DFT results

| compound | space group | theory | result |
|---|---|---|---|
| AgIn2AsSe2 | I-4m2 | r2SCAN+rVV10 | electric field gradient V_zz at Ag -3.00 ×10²¹ V/m²; Ag quadrupolar asymmetry parameter η_Q 0.00; electric field gradient V_zz at In -3.99 ×10²¹ V/m²; In quadrupolar asymmetry parameter η_Q 0.54; size of the In NMR quadrupolar coupling C_Q 74.5 MHz; highest In NQR frequency 12.1 MHz |
| La3In5S12 | Ia-3d, No. 230 | r2SCAN+rVV10 shifted to the HSE06 gap | α at 589 nm (direct transitions only) 0.00 per μm; limiting efficiency of a 0.5-micrometre-thick solar cell based on the direct absorption spectrum 9.0 % |
| Ba2Pd4BiAs3 | P-4m2, No. 115 | r²SCAN | unscreened Drude plasma energy 3.58 eV; lowest principal unscreened plasma frequency 1.77 eV; lowest plasmon energy 12.38 eV; plasmonic quality factor −ε_1/ε_2 at 633 nm 0.78; fraction of incident sunlight absorbed by an opaque specimen 43 %; visible transmittance T_vis at a film thickness of 10 nm 58 % |
| CuNiMnSe3 | P21/m, No. 11 | r2SCAN+rVV10 | magnetisation μ_0M 0.25 T; spin polarisation P(E_F) 52 % |